First-principles data

Crystal; Symmetry; System; Functional; Remark; Result
single Hf-for-Cu substitution 1.0 Å under the terminating Al plane of θ-CuAl2(001); -; -; rev-vdW-DF2; "this method missed its lab check on pure metals; a whole plane shifted sideways, so it may depend on the slab's size"; substitution energy (Hf taken from solid Hf, Cu returned to solid Cu) 0.75 eV
the gas-phase ion-pair formation e⁻ + SnH3Ph → SnH2Ph⁺ + H⁻ + e⁻; -; -; ωB97M-V//ωB97X-D3(BJ); not checked against measurements; thermochemical threshold energy at 0 K 9.16 eV
amorphous SiO2 with 4.1 OH per nm²; -; "reaction C4H7O2* + H* → C3H8 + CO2* at a full inhibitor layer of butanoic acid (bound by nPrCOOH + OH* → C4H7O2* + H2O; 3.4 per nm²), 1.45 nm² cell"; HSE06-D3(BJ)//r2SCAN+rVV10; "r2SCAN+rVV10 missed its lab check on layers' densities and losses; one patch of a glass that a learned potential made; the slab has a lower form"; reaction energy (to the separated products) 1.92 eV
beta-Si3N4; P63/m; C on N's site next to Ge on Si's site, charge 0, spin 1/2, on the N site with 3 Si at a mean 1.73 Å, about Cs symmetry, nucleus: N with 2 Si at 1.72 Å and 1 Ge at 1.82 Å, 3.02 Å from the atom with the most spin, mean of 2 alike; HSE06; -; net p spin on the atom (in its PAW sphere) 0.007 electrons
MFM capacitor at V = 0 (film: Pca21 Hf0.5Zr0.5O2 (001), both electrodes: Mo (110)); -; 8 cation planes thick, ordered alloy, at +2% biaxial strain, bcc Mo strained to fit the film, abrupt single-domain model, polarization counted from cubic fluorite, at the interface that the polarization points toward; r2SCAN+rVV10; "not checked against measurements; the film reconstructed here"; "areal density of contacts from the film's Hf to the electrode's Mo 13.3 per nm²; shortest length of contacts from the film's Hf to the electrode's Mo 2.83 Å; mean length of contacts from the film's Hf to the electrode's Mo 3.25 Å"
a single W adatom at an A step (with a square microfacet) of Ru(0001); -; -; transition-state theory on RPBE with PBEsol's prefactor; "the same calculation in r2SCAN+rVV10 missed its lab check on barriers; the adatom is metastable, as it's lower once it enters or rearranges the surface; the prefactor is assumed, and may be tenfold off"; "rate per path of descending the step by exchange (25 °C) 1.3e+06 s⁻¹; rate per path of descending the step by exchange (100 °C) 2.3e+07 s⁻¹; rate per path of descending the step by exchange (250 °C) 6.3e+08 s⁻¹; rate per path of descending the step by exchange (400 °C) 4e+09 s⁻¹"
clean Si(001)-2×1; -; "reaction H2O(g) → OH* + H* (dissociative adsorption; OH goes to the Si atom and H to the Ge atom) at the two atoms of one dimer (bare Si and bare Ge), 2.36 nm² cell"; rev-vdW-DF2//r2SCAN+rVV10; r2SCAN+rVV10 missed its lab check on barriers; "activation barrier (from the adsorbed state) 0.55 eV; transition-state energy (relative to the separated reactants) -0.23 eV; reverse barrier 1.70 eV"
InGaZnO4 with an amorphous structure; -; "Zn atom (neighbours O at 1.85, 1.86 and 2.04 Å; nearest metal Ga at 2.94 Å; 2.52 Å from the defect) at an O vacancy (charge +2; the missing O was bonded to 2 In, 1 Ga and 1 Zn; nearest metals Zn at 2.5 Å, In at 2.5 Å, Ga at 2.7 Å, In at 2.8 Å and Zn at 3.1 Å)"; LAK on r2SCAN geometries; "such values missed their lab check; a learned potential made the glass"; "quadrupole coupling C_Q of ⁶⁷Zn 49.3 MHz; field-gradient asymmetry η 0.79"